Calculated properties

| Formula | Space group | Method | Remark | Elastic Debye temperature [K] |
|---|---|---|---|---|
| tetragonal HgCu2O4 | #141 | GGA-PBEsol | - | 210.7 |
| tetragonal NiLiBr4 | #82 | GGA-PBEsol | not the ground state | 104.4 |